| Formula | Case | Functional | Remark | Log10 of the rate constant of molecular desorption in s⁻¹ (150 °C) |
|---|---|---|---|---|
| amorphous SiO₂ with 4.1 OH/nm² | tetrakis(dimethylamido)hafnium adsorbed on a full inhibitor layer of HCOOH (bound by HCOOH + OH* → CHO2* + H2O; 4.1 per nm²), simulation cell cross-section 1.45 nm² | transition-state theory on r2SCAN+rVV10 | not checked against measurements; one patch of a glass that a learned potential made; the slab has a lower form; with estimated vibrations | 12.7 |